Simulation summary

[RPBE] interstitial C at the 104° (2 -3 5)/(-1 0 -1) asymmetric grain boundary in MnP-type NiSi, 147 sites prescreened with a machine-learned potential, this one at rank 104 from the most stable, 0.79 solute atoms per square nanometre (remark: not checked against measurements; may depend on the cell's size): segregation energy from its most stable site in bulk NiSi (negative if bound) = 0.04 eV